Calculated properties

MoV2C2 [R-3m] (on the lattice of ZrV2C2) was studied in HSE (remark: without LO-TO splitting), where its highest Γ-point phonon frequency equals 614 cm^-1. TlNaTeBr₄Cl₂ [C2, monoclinic] was studied in r²SCAN (remark: without LO-TO splitting), where its highest Γ-point phonon frequency equals 241 cm^-1. Within GGA-PBEsol, Ag₂HgSiSe₂Te₂ [Fmm2, orthorhombic] (remark: without LO-TO splitting) is found to have a highest Γ-point phonon frequency of 365 cm^-1. Within GGA-PBEsol, AgGaSeTe [Cc, monoclinic] (at 1.5 GPa) (remark: without LO-TO splitting) is found to have a highest Γ-point phonon frequency of 238 cm^-1. Within GGA-PBEsol, half-Heusler VCoGe (remark: without LO-TO splitting) is found to have a highest Γ-point phonon frequency of 302 cm^-1. rubidium yttrium bismuth telluride (Rb₂YBiTe₄) [P2/m, monoclinic] was studied in PET-OMat-S (machine-learned potential) (remark: without LO-TO splitting), where its highest Γ-point phonon frequency equals 154 cm^-1. the Pt-Ni compound Pt₂Ni₃ [R3̄m, rhombohedral] was studied in GGA-PBEsol (remark: without LO-TO splitting), where its highest Γ-point phonon frequency equals 281 cm^-1. Within PET-OMat-S (machine-learned potential), manganese platinum bromide (MnPtBr₆) [R3̄, rhombohedral] (remark: not the ground state; without LO-TO splitting) is found to have a highest Γ-point phonon frequency of 198 cm^-1.